Relaxed structures from a DFT study of Ga at the Σ9 (221)[1-10] symmetric tilt grain boundary in fcc Cu

They can include metastable forms and reference structures, such as a clean host or a free molecule. Learned potentials proposed many of the starting structures, and made any amorphous part.

A periodic cell (Cu159Ga), relaxed in r2SCAN with the first 24 atoms held:
160
Lattice="5.0567 7.5851 0 -5.0567 7.5851 0 0 0 24.3459" pbc="T T T"
Cu 0 0.867 0.545
Cu -2.528 8.452 0.545
Cu 0 8.452 0.545
Cu 2.528 8.452 0.545
Cu -1.264 2.915 1.049
Cu 1.264 2.915 1.049
Cu -1.264 10.5 1.049
Cu 1.264 10.5 1.049
Cu -2.529 5.087 1.557
Cu 0 5.087 1.557
Cu 2.529 5.087 1.557
Cu 0 12.672 1.557
Cu -3.793 8.88 22.789
Cu -1.264 8.88 22.789
Cu 1.264 8.88 22.789
Cu 3.793 8.88 22.789
Cu -2.529 6.708 23.297
Cu 0 6.707 23.297
Cu 2.529 6.708 23.297
Cu 0 14.293 23.297
Cu -1.264 4.66 23.801
Cu 1.264 4.66 23.801
Cu -1.264 12.245 23.801
Cu 1.264 12.245 23.801
Cu -3.789 7.141 2.216
Cu -1.261 7.141 2.216
Cu 1.267 7.141 2.216
Cu 3.796 7.141 2.217
Cu 0.007 1.672 2.86
Cu -2.521 9.258 2.858
Cu 0.008 9.257 2.857
Cu 2.536 9.258 2.86
Cu -1.257 3.808 3.383
Cu 1.272 3.808 3.384
Cu -1.257 11.394 3.383
Cu 1.272 11.393 3.384
Cu -2.519 5.899 3.986
Cu 0.009 5.899 3.985
Cu 2.537 5.901 3.987
Cu 0.01 13.486 3.988
Cu -3.78 7.99 4.62
Cu -1.251 7.99 4.619
Cu 1.276 7.99 4.619
Cu 3.805 7.991 4.623
Cu 0.013 2.534 5.191
Cu -2.515 10.119 5.188
Cu 0.014 10.118 5.188
Cu 2.543 10.119 5.191
Cu -1.249 4.641 5.769
Cu 1.278 4.643 5.769
Cu -1.249 12.227 5.769
Cu 1.281 12.229 5.769
Cu -2.51 6.728 6.396
Cu 0.019 6.728 6.395
Cu 2.547 6.727 6.4
Cu 0.018 14.312 6.4
Cu -3.781 8.834 6.979
Cu -1.244 8.832 6.973
Cu 1.292 8.833 6.979
Cu 3.812 8.836 6.985
Cu -2.517 10.973 7.543
Cu 0.03 10.972 7.543
Cu 0.017 3.384 7.55
Cu 2.552 10.969 7.551
Cu -1.24 5.476 8.178
Cu 1.286 5.473 8.181
Cu -1.24 13.061 8.184
Cu 1.29 13.058 8.181
Cu 0.036 7.55 8.794
Cu -5.035 7.559 8.794
Cu -2.514 7.55 8.794
Cu 2.557 7.558 8.795
Cu -1.237 2.113 9.316
Cu 1.27 2.113 9.319
Ga -1.238 9.693 9.324
Cu 1.312 9.697 9.32
Cu -2.495 4.238 9.951
Cu 0.026 4.238 9.951
Cu 2.549 4.251 9.967
Cu 0.04 11.835 9.966
Cu -3.761 6.289 10.623
Cu -1.234 6.283 10.625
Cu 1.294 6.289 10.623
Cu 3.823 6.287 10.627
Cu 0.033 0.87 11.135
Cu 2.572 8.456 11.136
Cu -2.504 8.453 11.166
Cu 0.052 8.452 11.167
Cu -1.229 2.923 11.627
Cu 1.288 2.928 11.635
Cu -1.228 10.516 11.649
Cu 1.311 10.513 11.634
Cu -2.507 6.69 12.728
Cu 0.016 6.689 12.729
Cu 2.545 6.707 12.724
Cu 0.021 14.293 12.724
Cu -1.246 4.649 13.239
Cu 1.287 4.657 13.238
Cu 1.278 12.243 13.236
Cu -1.245 12.252 13.238
Cu 0.023 2.484 13.737
Cu -2.505 10.073 13.736
Cu 0.026 10.071 13.736
Cu 2.554 10.068 13.736
Cu -3.77 8.017 14.393
Cu -1.244 8.018 14.388
Cu 1.282 8.015 14.393
Cu 3.812 8.015 14.394
Cu -2.511 5.899 15.043
Cu 0.016 5.899 15.044
Cu 2.545 5.903 15.043
Cu 0.018 13.489 15.042
Cu -1.247 3.762 15.568
Cu 1.282 3.764 15.567
Cu 1.282 11.349 15.566
Cu -1.247 11.35 15.565
Cu 0.017 1.672 16.166
Cu -2.511 9.258 16.166
Cu 0.016 9.258 16.166
Cu 2.544 9.257 16.166
Cu -3.779 7.169 16.8
Cu -1.251 7.17 16.798
Cu 1.277 7.169 16.8
Cu 3.806 7.169 16.801
Cu -2.515 5.041 17.372
Cu 0.013 5.041 17.372
Cu 2.541 5.041 17.371
Cu 0.013 12.626 17.37
Cu -1.252 2.931 17.951
Cu 1.276 2.932 17.95
Cu -1.252 10.518 17.95
Cu 1.276 10.517 17.95
Cu 0.01 0.847 18.577
Cu -2.519 8.432 18.576
Cu 0.01 8.431 18.577
Cu 2.538 8.431 18.577
Cu -3.783 6.324 19.159
Cu -1.255 6.325 19.158
Cu 1.274 6.324 19.159
Cu 3.802 6.324 19.159
Cu -2.52 4.196 19.729
Cu 0.009 4.196 19.729
Cu 2.537 4.196 19.728
Cu 0.009 11.781 19.728
Cu -1.259 2.106 20.359
Cu 1.27 2.106 20.359
Cu -1.259 9.691 20.359
Cu 1.27 9.691 20.36
Cu 0.005 0.015 20.963
Cu -2.523 7.6 20.963
Cu 0.005 7.6 20.963
Cu 2.534 7.6 20.964
Cu -1.26 5.465 21.487
Cu 1.269 5.465 21.488
Cu -1.26 13.05 21.488
Cu 1.269 13.05 21.488
Cu 0.002 3.348 22.131
Cu -2.527 10.933 22.131
Cu 0.002 10.933 22.131
Cu 2.53 10.933 22.131

A slab (Cu159Ga), relaxed in r2SCAN with the first 24 atoms held:
160
Lattice="5.0567 7.5851 0 -5.0567 7.5851 0 0 0 36.21" pbc="T T F"
Cu -3.795 8.882 16.549
Cu -1.267 8.882 16.549
Cu 1.262 8.882 16.549
Cu 3.79 8.882 16.549
Cu -2.531 6.708 17.066
Cu -0.002 6.707 17.066
Cu 2.526 6.708 17.066
Cu -0.002 14.293 17.066
Cu -1.267 4.665 17.564
Cu 1.262 4.665 17.564
Cu -1.267 12.25 17.564
Cu 1.262 12.25 17.564
Cu -0.002 0.872 18.65
Cu -2.531 8.457 18.65
Cu -0.002 8.457 18.65
Cu 2.526 8.457 18.65
Cu -1.267 2.915 19.148
Cu 1.262 2.915 19.148
Cu -1.267 10.5 19.148
Cu 1.262 10.5 19.148
Cu -2.531 5.089 19.665
Cu -0.002 5.089 19.665
Cu 2.526 5.089 19.665
Cu -0.002 12.674 19.665
Cu -2.524 6.702 6.481
Cu 0.004 6.702 6.48
Cu 2.532 6.701 6.48
Cu 0.004 14.287 6.481
Cu -1.26 4.63 6.991
Cu 1.268 4.63 6.991
Cu -1.261 12.216 6.992
Cu 1.268 12.216 6.992
Cu 0.004 2.544 7.544
Cu -2.525 10.13 7.545
Cu 0.004 10.13 7.545
Cu 2.532 10.13 7.545
Cu -3.789 8.056 8.107
Cu -1.26 8.056 8.107
Cu 1.268 8.056 8.107
Cu 3.796 8.056 8.107
Cu -2.524 5.919 8.775
Cu 0.004 5.919 8.774
Cu 2.532 5.919 8.774
Cu 0.004 13.504 8.775
Cu -1.261 3.784 9.338
Cu 1.268 3.785 9.338
Cu -1.261 11.37 9.339
Cu 1.267 11.37 9.338
Cu 0.004 1.676 9.927
Cu -2.525 9.261 9.928
Cu 0.003 9.261 9.927
Cu 2.532 9.261 9.927
Cu -3.79 7.175 10.537
Cu -1.261 7.175 10.537
Cu 1.267 7.175 10.536
Cu 3.795 7.175 10.537
Cu -2.527 5.055 11.121
Cu 0.002 5.055 11.12
Cu 2.53 5.055 11.121
Cu 0.001 12.64 11.122
Cu -1.263 2.941 11.71
Cu 1.266 2.941 11.71
Cu -1.263 10.526 11.712
Cu 1.265 10.526 11.711
Cu 0.001 0.848 12.33
Cu -2.527 8.433 12.33
Cu 0.001 8.433 12.33
Cu 2.529 8.433 12.33
Cu -3.791 6.33 12.911
Cu -1.262 6.33 12.911
Cu 1.266 6.33 12.91
Cu 3.794 6.331 12.912
Cu -2.528 4.203 13.486
Cu 0 4.203 13.486
Cu 2.529 4.204 13.487
Cu 0.001 11.789 13.487
Cu -1.264 2.109 14.116
Cu 1.265 2.109 14.117
Cu -1.263 9.694 14.118
Cu 1.265 9.694 14.117
Cu 0 0.018 14.722
Cu -2.529 7.603 14.721
Cu 0 7.603 14.722
Cu 2.528 7.603 14.722
Cu -1.265 5.471 15.247
Cu 1.263 5.471 15.246
Cu -1.265 13.056 15.247
Cu 1.263 13.056 15.247
Cu -0.001 3.353 15.89
Cu -2.53 10.938 15.889
Cu -0.001 10.938 15.89
Cu 2.528 10.938 15.89
Cu -3.794 7.144 20.324
Cu -1.266 7.142 20.316
Cu 1.263 7.144 20.324
Cu 3.791 7.145 20.327
Cu -0.002 1.677 20.968
Cu -2.531 9.263 20.967
Cu 0 9.263 20.966
Cu 2.528 9.262 20.968
Cu -1.266 3.809 21.49
Cu 1.262 3.81 21.493
Cu -1.265 11.394 21.491
Cu 1.263 11.395 21.493
Cu -2.528 5.9 22.097
Cu -0.001 5.9 22.097
Cu 2.528 5.901 22.098
Cu -0.001 13.486 22.098
Cu -3.791 7.995 22.727
Cu -1.263 7.991 22.713
Cu 1.265 7.995 22.727
Cu 3.793 7.997 22.733
Cu 0 2.537 23.303
Cu -2.529 10.123 23.301
Cu 0.003 10.123 23.301
Cu 2.531 10.122 23.303
Cu -1.263 4.639 23.884
Cu 1.263 4.641 23.885
Cu -1.264 12.225 23.883
Cu 1.266 12.226 23.885
Cu -2.526 6.731 24.505
Cu 0 6.732 24.504
Cu 2.529 6.732 24.504
Cu 0.001 14.317 24.504
Cu -3.792 8.845 25.092
Cu -1.264 8.839 25.064
Cu 1.264 8.845 25.09
Cu 3.793 8.847 25.099
Cu 0.001 3.38 25.678
Cu -2.529 10.968 25.674
Cu 0.005 10.969 25.674
Cu 2.532 10.966 25.677
Cu -1.261 5.463 26.288
Cu 1.265 5.467 26.288
Cu -1.262 13.052 26.285
Cu 1.269 13.052 26.288
Cu -2.525 7.576 26.878
Cu 0.002 7.576 26.878
Cu 2.531 7.575 26.879
Cu 0.002 15.159 26.88
Cu -1.26 2.127 27.444
Cu 1.266 2.124 27.436
Cu -1.26 9.696 27.395
Cu 1.27 9.71 27.435
Cu -2.526 4.258 28.113
Cu 0.005 4.258 28.114
Cu 2.536 4.257 28.109
Cu -0.001 11.842 28.108
Cu -3.792 6.332 28.669
Cu -1.26 6.332 28.67
Cu 1.271 6.332 28.668
Cu 3.796 6.339 28.668
Cu 0.004 0.839 29.225
Cu -2.528 8.412 29.223
Cu 0.01 8.413 29.222
Cu 2.534 8.424 29.224
Cu -1.26 2.907 29.739
Cu 1.277 2.908 29.753
Ga -1.259 10.498 29.846
Cu 1.261 10.494 29.753

A slab (Cu159Ga), relaxed in r2SCAN with the first 24 atoms held:
160
Lattice="5.0567 7.5851 0 -5.0567 7.5851 0 0 0 36.21" pbc="T T F"
Cu -3.795 8.882 16.549
Cu -1.267 8.882 16.549
Cu 1.262 8.882 16.549
Cu 3.79 8.882 16.549
Cu -2.531 6.708 17.066
Cu -0.002 6.707 17.066
Cu 2.526 6.708 17.066
Cu -0.002 14.293 17.066
Cu -1.267 4.665 17.564
Cu 1.262 4.665 17.564
Cu -1.267 12.25 17.564
Cu 1.262 12.25 17.564
Cu -0.002 0.872 18.65
Cu -2.531 8.457 18.65
Cu -0.002 8.457 18.65
Cu 2.526 8.457 18.65
Cu -1.267 2.915 19.148
Cu 1.262 2.915 19.148
Cu -1.267 10.5 19.148
Cu 1.262 10.5 19.148
Cu -2.531 5.089 19.665
Cu -0.002 5.089 19.665
Cu 2.526 5.089 19.665
Cu -0.002 12.674 19.665
Cu -2.524 6.701 6.481
Cu 0.004 6.701 6.481
Cu 2.533 6.701 6.481
Cu 0.004 14.286 6.481
Cu -1.26 4.63 6.991
Cu 1.268 4.629 6.991
Cu -1.26 12.215 6.991
Cu 1.268 12.215 6.991
Cu 0.004 2.544 7.544
Cu -2.524 10.129 7.544
Cu 0.004 10.129 7.545
Cu 2.532 10.129 7.544
Cu -3.788 8.055 8.107
Cu -1.26 8.055 8.107
Cu 1.268 8.055 8.108
Cu 3.797 8.055 8.108
Cu -2.524 5.918 8.775
Cu 0.004 5.918 8.775
Cu 2.533 5.918 8.775
Cu 0.004 13.503 8.775
Cu -1.26 3.784 9.338
Cu 1.268 3.784 9.338
Cu -1.261 11.369 9.338
Cu 1.268 11.369 9.338
Cu 0.004 1.676 9.927
Cu -2.524 9.261 9.927
Cu 0.004 9.261 9.928
Cu 2.532 9.261 9.927
Cu -3.789 7.174 10.537
Cu -1.261 7.174 10.537
Cu 1.268 7.174 10.537
Cu 3.796 7.174 10.537
Cu -2.526 5.055 11.121
Cu 0.002 5.055 11.121
Cu 2.53 5.055 11.121
Cu 0.002 12.64 11.121
Cu -1.263 2.94 11.711
Cu 1.266 2.94 11.71
Cu -1.263 10.525 11.711
Cu 1.265 10.525 11.71
Cu 0.001 0.848 12.33
Cu -2.527 8.432 12.33
Cu 0.001 8.433 12.33
Cu 2.53 8.433 12.33
Cu -3.791 6.329 12.911
Cu -1.262 6.329 12.911
Cu 1.266 6.33 12.911
Cu 3.794 6.33 12.911
Cu -2.527 4.203 13.486
Cu 0.001 4.203 13.486
Cu 2.529 4.203 13.486
Cu 0.001 11.788 13.486
Cu -1.264 2.108 14.117
Cu 1.265 2.109 14.117
Cu -1.264 9.694 14.117
Cu 1.265 9.694 14.117
Cu 0 0.017 14.721
Cu -2.529 7.602 14.721
Cu -0.001 7.603 14.722
Cu 2.528 7.602 14.721
Cu -1.265 5.471 15.246
Cu 1.263 5.471 15.246
Cu -1.265 13.056 15.246
Cu 1.264 13.056 15.247
Cu -0.001 3.353 15.89
Cu -2.529 10.938 15.889
Cu -0.001 10.938 15.889
Cu 2.528 10.938 15.889
Cu -3.793 7.144 20.325
Cu -1.266 7.144 20.325
Cu 1.262 7.145 20.325
Cu 3.791 7.144 20.323
Cu -0.002 1.678 20.967
Cu -2.53 9.263 20.969
Cu -0.003 9.263 20.968
Cu 2.526 9.263 20.967
Cu -1.266 3.812 21.493
Cu 1.263 3.811 21.495
Cu -1.266 11.396 21.493
Cu 1.262 11.396 21.494
Cu -2.529 5.902 22.1
Cu 0 5.902 22.1
Cu 2.528 5.902 22.098
Cu -0.001 13.487 22.098
Cu -3.793 7.997 22.73
Cu -1.265 7.996 22.732
Cu 1.263 7.997 22.73
Cu 3.792 7.997 22.728
Cu 0 2.539 23.302
Cu -2.527 10.125 23.304
Cu -0.002 10.125 23.304
Cu 2.528 10.125 23.302
Cu -1.265 4.642 23.888
Cu 1.264 4.641 23.888
Cu -1.265 12.225 23.887
Cu 1.262 12.226 23.887
Cu -2.529 6.733 24.507
Cu -0.001 6.733 24.507
Cu 2.526 6.733 24.501
Cu 0.001 14.318 24.501
Cu -1.265 8.847 25.095
Cu 3.791 8.848 25.09
Cu -3.79 8.852 25.091
Cu 1.26 8.852 25.091
Cu -0.001 3.381 25.679
Cu -2.529 10.97 25.685
Cu 0 10.97 25.685
Cu 2.529 10.966 25.678
Cu -1.263 5.467 26.292
Cu 1.264 5.467 26.29
Cu -1.263 13.06 26.288
Cu 1.267 13.053 26.289
Cu -2.529 7.578 26.88
Cu 0.003 7.578 26.88
Cu 2.528 7.579 26.868
Cu 0.002 15.164 26.867
Cu -1.263 2.124 27.437
Cu 1.264 2.122 27.445
Cu -1.262 9.712 27.44
Cu 1.267 9.707 27.444
Cu -2.524 4.256 28.109
Cu 0 4.256 28.108
Cu 2.528 4.257 28.12
Cu 0.006 11.843 28.12
Cu -3.783 6.334 28.683
Cu -1.262 6.334 28.67
Cu 1.26 6.334 28.684
Ga 3.795 6.289 28.872
Cu 0.004 0.833 29.239
Cu -2.523 8.423 29.224
Cu -0.001 8.422 29.224
Cu 2.528 8.418 29.238
Cu -1.262 2.907 29.737
Cu 1.261 2.901 29.741
Cu -1.261 10.484 29.744
Cu 1.273 10.486 29.74

A slab (Cu159Ga), relaxed in r2SCAN with the first 24 atoms held:
160
Lattice="5.0567 7.5851 0 -5.0567 7.5851 0 0 0 36.21" pbc="T T F"
Cu -3.795 8.882 16.549
Cu -1.267 8.882 16.549
Cu 1.262 8.882 16.549
Cu 3.79 8.882 16.549
Cu -2.531 6.708 17.066
Cu -0.002 6.707 17.066
Cu 2.526 6.708 17.066
Cu -0.002 14.293 17.066
Cu -1.267 4.665 17.564
Cu 1.262 4.665 17.564
Cu -1.267 12.25 17.564
Cu 1.262 12.25 17.564
Cu -0.002 0.872 18.65
Cu -2.531 8.457 18.65
Cu -0.002 8.457 18.65
Cu 2.526 8.457 18.65
Cu -1.267 2.915 19.148
Cu 1.262 2.915 19.148
Cu -1.267 10.5 19.148
Cu 1.262 10.5 19.148
Cu -2.531 5.089 19.665
Cu -0.002 5.089 19.665
Cu 2.526 5.089 19.665
Cu -0.002 12.674 19.665
Cu -2.524 6.701 6.48
Cu 0.004 6.701 6.481
Cu 2.533 6.701 6.481
Cu 0.005 14.286 6.481
Cu -1.26 4.63 6.991
Cu 1.269 4.63 6.991
Cu -1.26 12.215 6.992
Cu 1.269 12.215 6.991
Cu 0.005 2.544 7.545
Cu -2.524 10.129 7.544
Cu 0.005 10.129 7.544
Cu 2.533 10.129 7.544
Cu -3.788 8.055 8.107
Cu -1.26 8.055 8.107
Cu 1.269 8.055 8.107
Cu 3.797 8.055 8.107
Cu -2.524 5.918 8.774
Cu 0.005 5.918 8.775
Cu 2.533 5.918 8.775
Cu 0.005 13.503 8.775
Cu -1.26 3.784 9.338
Cu 1.268 3.784 9.338
Cu -1.26 11.369 9.338
Cu 1.268 11.369 9.338
Cu 0.004 1.676 9.927
Cu -2.524 9.261 9.927
Cu 0.004 9.261 9.927
Cu 2.533 9.261 9.927
Cu -3.789 7.174 10.537
Cu -1.261 7.174 10.536
Cu 1.268 7.174 10.537
Cu 3.796 7.174 10.537
Cu -2.526 5.055 11.12
Cu 0.003 5.055 11.121
Cu 2.531 5.055 11.121
Cu 0.002 12.64 11.121
Cu -1.262 2.94 11.71
Cu 1.266 2.94 11.711
Cu -1.262 10.525 11.711
Cu 1.266 10.525 11.71
Cu 0.002 0.848 12.33
Cu -2.527 8.433 12.33
Cu 0.001 8.433 12.33
Cu 2.53 8.433 12.33
Cu -3.791 6.33 12.911
Cu -1.262 6.329 12.911
Cu 1.266 6.33 12.911
Cu 3.795 6.329 12.912
Cu -2.527 4.203 13.485
Cu 0.001 4.203 13.486
Cu 2.529 4.203 13.486
Cu 0.001 11.788 13.487
Cu -1.263 2.109 14.117
Cu 1.265 2.109 14.117
Cu -1.264 9.694 14.117
Cu 1.264 9.694 14.116
Cu 0 0.018 14.721
Cu -2.529 7.602 14.721
Cu 0 7.602 14.721
Cu 2.528 7.603 14.721
Cu -1.265 5.471 15.246
Cu 1.264 5.471 15.246
Cu -1.265 13.056 15.247
Cu 1.264 13.056 15.247
Cu -0.001 3.353 15.89
Cu -2.529 10.938 15.889
Cu -0.001 10.938 15.89
Cu 2.528 10.938 15.889
Cu -3.794 7.144 20.322
Cu -1.265 7.144 20.322
Cu 1.263 7.145 20.325
Cu 3.791 7.145 20.325
Cu -0.002 1.677 20.967
Cu -2.53 9.262 20.967
Cu -0.001 9.262 20.967
Cu 2.527 9.264 20.968
Cu -1.267 3.811 21.494
Cu 1.262 3.811 21.491
Cu -1.265 11.396 21.491
Cu 1.264 11.396 21.494
Cu -2.529 5.902 22.097
Cu -0.002 5.902 22.098
Cu 2.528 5.903 22.098
Cu 0.001 13.487 22.098
Cu -3.792 7.994 22.727
Cu -1.265 7.994 22.727
Cu 1.264 7.996 22.73
Cu 3.793 7.996 22.731
Cu -0.001 2.539 23.302
Cu -2.528 10.124 23.301
Cu 0.002 10.124 23.301
Cu 2.529 10.123 23.306
Cu -1.267 4.643 23.888
Cu 1.262 4.643 23.881
Cu -1.263 12.228 23.881
Cu 1.266 12.228 23.888
Cu -2.529 6.732 24.51
Cu -0.002 6.732 24.506
Cu 2.528 6.733 24.507
Cu 0 14.318 24.507
Cu -3.794 8.846 25.087
Cu -1.263 8.846 25.087
Cu 1.263 8.847 25.095
Cu 3.792 8.847 25.095
Cu -0.003 3.385 25.673
Cu -2.528 10.97 25.667
Cu 0.004 10.97 25.673
Cu 2.529 10.966 25.682
Cu -1.264 5.471 26.298
Cu 1.265 5.467 26.288
Cu -1.262 13.051 26.288
Cu 1.267 13.057 26.298
Cu -2.527 7.587 26.889
Cu 0.001 7.576 26.88
Cu 2.53 7.576 26.88
Cu 0.002 15.16 26.88
Cu -1.258 2.123 27.443
Cu 1.269 2.125 27.421
Cu -1.265 9.71 27.421
Cu 1.262 9.708 27.443
Cu -2.527 4.258 28.105
Cu 0.005 4.255 28.109
Cu 2.53 4.253 28.099
Cu -0.001 11.841 28.11
Cu -3.794 6.324 28.694
Cu -1.257 6.324 28.693
Cu 1.27 6.327 28.671
Cu 3.791 6.326 28.671
Cu -0.004 0.829 29.236
Cu 0.009 8.414 29.236
Cu 2.531 8.419 29.223
Ga -2.525 8.347 29.468
Cu -1.264 2.908 29.734
Cu 1.269 2.897 29.733
Cu -1.264 10.482 29.733
Cu 1.268 10.494 29.734

A slab (Cu160Ga), relaxed in r2SCAN with the first 24 atoms held:
161
Lattice="5.0567 7.5851 0 -5.0567 7.5851 0 0 0 36.21" pbc="T T F"
Cu -3.795 8.882 16.549
Cu -1.267 8.882 16.549
Cu 1.262 8.882 16.549
Cu 3.79 8.882 16.549
Cu -2.531 6.708 17.066
Cu -0.002 6.707 17.066
Cu 2.526 6.708 17.066
Cu -0.002 14.293 17.066
Cu -1.267 4.665 17.564
Cu 1.262 4.665 17.564
Cu -1.267 12.25 17.564
Cu 1.262 12.25 17.564
Cu -0.002 0.872 18.65
Cu -2.531 8.457 18.65
Cu -0.002 8.457 18.65
Cu 2.526 8.457 18.65
Cu -1.267 2.915 19.148
Cu 1.262 2.915 19.148
Cu -1.267 10.5 19.148
Cu 1.262 10.5 19.148
Cu -2.531 5.089 19.665
Cu -0.002 5.089 19.665
Cu 2.526 5.089 19.665
Cu -0.002 12.674 19.665
Ga -3.784 8.785 5.854
Cu -2.528 6.716 6.43
Cu 0.011 14.303 6.431
Cu 0.003 6.706 6.464
Cu 2.536 6.706 6.464
Cu -1.268 4.642 6.979
Cu 1.269 4.629 6.955
Cu -1.25 12.228 6.979
Cu 1.269 12.218 6.984
Cu -0.001 2.557 7.511
Cu -2.518 10.142 7.512
Cu 0.006 10.136 7.536
Cu 2.533 10.135 7.535
Cu -1.253 8.055 8.106
Cu 1.269 8.056 8.099
Cu 3.792 8.055 8.105
Cu -3.787 8.015 8.22
Cu -2.521 5.913 8.764
Cu 0.007 5.915 8.758
Cu 2.531 5.915 8.758
Cu 0.002 13.498 8.764
Cu -1.258 3.787 9.329
Cu 1.268 3.79 9.335
Cu -1.261 11.373 9.329
Cu 1.269 11.372 9.334
Cu 0 1.69 9.93
Cu -2.519 9.275 9.93
Cu 0.006 9.263 9.921
Cu 2.532 9.263 9.921
Cu -1.258 7.173 10.532
Cu 1.268 7.174 10.525
Cu 3.793 7.173 10.531
Cu -3.79 7.164 10.566
Cu -2.527 5.055 11.12
Cu 0.001 5.058 11.115
Cu 2.532 5.058 11.114
Cu 0.003 12.641 11.12
Cu -1.264 2.944 11.708
Cu 1.266 2.945 11.715
Cu -1.26 10.529 11.708
Cu 1.266 10.526 11.707
Cu -0.001 0.85 12.326
Cu -2.525 8.435 12.326
Cu 0.003 8.434 12.324
Cu 2.528 8.434 12.324
Cu -3.79 6.328 12.925
Cu -1.262 6.33 12.911
Cu 1.266 6.332 12.905
Cu 3.794 6.329 12.912
Cu -2.527 4.204 13.483
Cu 0.001 4.206 13.483
Cu 2.53 4.206 13.483
Cu 0.001 11.789 13.484
Cu -1.264 2.11 14.113
Cu 1.264 2.109 14.116
Cu -1.264 9.695 14.113
Cu 1.265 9.694 14.116
Cu -0.001 0.019 14.719
Cu -2.528 7.604 14.719
Cu 0.001 7.604 14.719
Cu 2.527 7.603 14.719
Cu -1.265 5.47 15.248
Cu 1.264 5.472 15.244
Cu -1.265 13.056 15.248
Cu 1.263 13.053 15.252
Cu -0.001 3.353 15.889
Cu -2.529 10.938 15.889
Cu -0.001 10.937 15.888
Cu 2.528 10.937 15.888
Cu -3.795 7.145 20.325
Cu -1.266 7.145 20.325
Cu 1.262 7.144 20.323
Cu 3.79 7.145 20.325
Cu -0.002 1.678 20.968
Cu -2.531 9.263 20.969
Cu -0.003 9.263 20.967
Cu 2.526 9.263 20.967
Cu -1.267 3.811 21.493
Cu 1.261 3.81 21.494
Cu -1.267 11.396 21.493
Cu 1.261 11.396 21.492
Cu -2.531 5.902 22.097
Cu -0.002 5.902 22.097
Cu 2.526 5.902 22.098
Cu -0.003 13.487 22.097
Cu -3.795 7.996 22.73
Cu -1.267 7.997 22.728
Cu 1.261 7.996 22.727
Cu 3.789 7.996 22.728
Cu -0.003 2.538 23.304
Cu -2.531 10.123 23.304
Cu -0.003 10.123 23.302
Cu 2.526 10.123 23.302
Cu -1.268 4.641 23.885
Cu 1.26 4.641 23.885
Cu -1.268 12.227 23.885
Cu 1.26 12.226 23.884
Cu -2.532 6.734 24.505
Cu -0.004 6.734 24.504
Cu 2.524 6.734 24.504
Cu -0.004 14.319 24.505
Cu -3.796 8.849 25.094
Cu -1.268 8.849 25.094
Cu 1.26 8.849 25.093
Cu 3.789 8.849 25.094
Cu -0.003 3.384 25.678
Cu -2.531 10.969 25.678
Cu -0.003 10.969 25.678
Cu 2.525 10.968 25.678
Cu -1.267 5.47 26.288
Cu 1.262 5.47 26.288
Cu -1.266 13.055 26.288
Cu 1.261 13.055 26.288
Cu -2.532 7.578 26.877
Cu -0.003 7.578 26.877
Cu 2.525 7.578 26.877
Cu -0.003 15.163 26.877
Cu -1.267 2.127 27.441
Cu 1.261 2.128 27.441
Cu -1.267 9.713 27.441
Cu 1.261 9.713 27.441
Cu -2.531 4.265 28.108
Cu -0.003 4.265 28.108
Cu 2.525 4.265 28.109
Cu -0.003 11.85 28.109
Cu -3.796 6.338 28.672
Cu -1.268 6.338 28.672
Cu 1.261 6.338 28.672
Cu 3.79 6.338 28.673
Cu -0.003 0.838 29.226
Cu -2.532 8.424 29.226
Cu -0.004 8.424 29.225
Cu 2.525 8.424 29.225
Cu -1.267 2.911 29.735
Cu 1.261 2.911 29.736
Cu -1.268 10.496 29.735
Cu 1.261 10.496 29.735
